{"formula": "NiRh2Se4", "sg": "C2/m", "case": "(100) surface, ending in half a plane of Ni over 2 Se", "xc": "DFT (r2SCAN)", "work function [eV]": 4.69}
{"formula": "hexagonal Co7Sm2B3(10-11) surface", "sg": "No. 191", "case": "outermost layer CoB, subsurface 3 Co", "xc": "DFT (r2SCAN)", "work function [eV]": 4.10}
{"formula": "tetragonal In5YCa4(001) surface", "sg": "No. 123", "case": "outermost layer In, subsurface Ca, In and Y", "xc": "DFT (r2SCAN)", "work function [eV]": 4.17}
{"formula": "orthorhombic Al2AuTi3(131) surface", "sg": "No. 65", "case": "outermost layer Al2AuTi3, subsurface Al2AuTi3", "xc": "DFT (r2SCAN)", "work function [eV]": 4.32}